DFT results

With MACE-MPA-0+D3(BJ) (machine-learned potential), we obtain for GaVC2 in P3m1 (-0.75% uniaxial strain along [0001]) a volume per atom of 11.7 Å³ per atom. With LDA, we obtain for Cu3Pd2 in #123 (applied [110]–[001] shear of +3.38%) an E(ε) − E(0) of 5.130 meV atom⁻¹ and a shearing stress of 3.897 GPa. With PBEsol, we obtain for AuIn2Ni in #10 a formation energy per atom of -0.20 eV/atom. With LDA, we obtain for a sheet of O3PdSe (in-plane ε_xx = ε_yy = +3%) a theoretical band gap of 1.30 eV. Calculations on VW in #65 (-4.5% isotropic strain within the (001) plane) with CHGNet 0.3.0 (machine-learned potential) yield an E(ε) − E(0) of 59.09 meV atom⁻¹ and an average in-plane stress (tensile positive) of -14.79 GPa. With PBE, we obtain for GeSi in #51 a modulus of rigidity (Hill average) of 55.22 GPa and a Hill Young's modulus E_H of 132.9 GPa. Calculations on GaIn4P5 in #44 with r²SCAN (remark: doubtful: it includes the strain energy of another functional's geometry) yield a formation energy per atom of -0.39 eV/atom. With PBEsol, we obtain for TaTiV2O8 in Cm a formation energy per atom of -2.69 eV/atom.